DFT results

When tetragonal Pd2BaO4 (space group I41/a, #88) is calculated with DFT (r2SCAN), the mass density is 6.72 g/cm³, the E_hull (compound itself excluded from the hull) is 75 meV/atom, the cohesive energy of the solid is 4.35 eV atom⁻¹ and the DOS at the Fermi level is 0.46 per eV per atom.
When tetragonal In4SbTe3 (space group I4/mmm, #139) is calculated with DFT (r2SCAN), the theoretical energy band gap is 0.00 eV.
We ran r2SCAN+U on garnet-type Fe2Mn3Ge3O12 and found that its formation energy per atom is -1.91 eV atom⁻¹.
We ran DFT (r2SCAN) on Y2CoIn8 (space group P4/mmm) and found that its incompressibility is 65 GPa.
When orthorhombic Pd5La (space group Cmmm, #65) is calculated with DFT (r2SCAN), the minimum eigenvalue of the electron-phonon resistivity tensor ρ_e-ph at room temperature is 10.71 micro-ohm cm.
We ran DFT (r2SCAN) on CaMgPd (space group Pnma) and found that its hyperbolic bandwidth is 0.00 eV, its C*_ab is 11, its lightness L* is 86.8, its a* (redness/greenness) is -1, its CIELAB yellow-blue coordinate b* is 11 and its smallest principal plasma frequency ħω_p is 4.21 eV.
When orthorhombic strontium stannate (space group Pnma, #62) (temperature: 300, carriers: electrons, doping: 19) is calculated with DFT (r2SCAN), the effective PO phonon energy ħω_PO is 55 meV and the AMSET input longitudinal modulus is 276 GPa.
We ran r2SCAN+rVV10 on tetragonal AlNaTe2 (space group I4/mcm, #140) and found that its κ_L along a at room temperature (BTE, r2SCAN) is 0.53 W/(m K), its κ_L along b at room temperature (r2SCAN, phonon BTE) is 0.53 W/(m K), its phonon thermal conductivity along the c axis at room temperature from r2SCAN Boltzmann transport calculations is 1.98 W/(m K), its phonon mean free path at 50% cumulative lattice thermal conductivity at room temperature (BTE, r2SCAN) is 4.9 nm, its Tr(κ_L)/3 of the isotopically pure material at room temperature (BTE, r2SCAN functional) is 1.01 W/(m K) and its four-phonon (4ph) share of scattering among the phonons responsible for heat transport at room temperature from the Peierls–Boltzmann equation in r2SCAN is 32.6 %.
When HfSiO4 (space group I41/amd) is calculated with BSE on r2SCAN, the X-ray linear dichroism (XLD) at the oxygen K edge is 0.893 Mb and the BSE depth of the lowest-energy O K-edge XAS peak below the CBM is 0.2 eV.
We ran DFT (r2SCAN) on triclinic TaTiSbO6 (space group P-1, #2) and found that its mass density is 6.71 g/cm³, its E_hull (compound itself excluded from the hull) is 8 meV/atom and its cohesive energy of the solid is 6.30 eV atom⁻¹.
When tetragonal W8Ti (space group I4/mmm, #139) is calculated with DFT (r2SCAN), the mass density is 17.70 g/cm³, the E_hull (compound itself excluded from the hull) is 0 meV/atom, the cohesive energy of the solid is 7.68 eV atom⁻¹ and the DOS at the Fermi level is 0.30 per eV per atom.
We ran r2SCAN+U with the gap of HSE06, with independent particles on triclinic Ni3Na2O5 (space group P-1, #2) and found that its thin-film extinction coefficient (k) at λ = 248 nm is 1.26 and its film refractive index at 248 nm is 2.25.
When columbite calcium metaniobate is calculated with DD-RSH-CAM with spin-orbit coupling, the theoretical bandgap difference (lowest direct − fundamental, DD-RSH-CAM) is 0.06 eV.
We ran DFT (r2SCAN) on orthorhombic TaSr2KO5 (space group Immm, #71) and found that its mass density is 5.54 g/cm³, its E_hull (compound itself excluded from the hull) is 4 meV/atom and its cohesive energy of the solid is 5.95 eV atom⁻¹.
When orthorhombic Ti2ErNaO6 (space group Pmn21, #31) is calculated with HSE06, on the structure from r2SCANh, of the electrons alone, at long wavelengths, the refractive index from the HSE06 hybrid functional is 2.226 and the Δn (HSE06) is 0.093.
When rhombohedral Sc2GeSe (space group R-3m, #166) is calculated with DFT (r2SCAN), the average volume per atom is 20.9 Å3/atom.
When the (110) surface of LiGe2N3 (space group Cmc21) is calculated with r2SCAN+rVV10, the ionization energy is 5.91 eV.
We ran hybrid DFT (HSE06) on orthorhombic CuGd2RbS4 (space group Cmcm, #63) and found that its theoretical energy band gap is 1.96 eV.
When α-Ga4GeO8 (space group C2/m) is calculated with hybrid DFT (HSE06), the theoretical smallest direct band-gap energy E_g,dir is 4.27 eV.
We ran DFT (r2SCAN) on EuAl2S4 (space group Cccm) (remark: the magnetic order is undecided) and found that its maximum magnetic moment on an individual atom is 6.89 Bohr magnetons, its magnetic polarization J is 0.51 T and its lowest energy among non-FM spin configurations, referenced to FM is 0.0 meV per magnetic atom.
When orthorhombic InMgSc3 (space group Cmcm, #63) is calculated with DFT (r2SCAN) (remark: the magnetic order is undecided), the net magnetic moment μ is 0.16 μ_B/atom.
We ran r2SCANh on wolframite indium tantalate (space group P2/c, #13) and found that its theoretical energy band gap is 5.18 eV.
We ran DFT (r2SCAN) on 1T-platinum ditelluride and found that its mass density is 9.57 g/cm³, its E_hull (compound itself excluded from the hull) is -79 meV/atom, its cohesive energy of the solid is 3.84 eV atom⁻¹ and its DOS at the Fermi level is 0.38 per eV per atom. In the lab, it shows a density of 9.8 g/cm³ (CdI2 type, single crystal, slightly Pt-deficient, trace S, hydrostatic weighing).
When orthorhombic SnAg2BaS4 (space group I222, #23) is calculated with r2SCAN+rVV10 (remark: without LO-TO splitting), the highest Γ-point phonon frequency is 353 cm-1.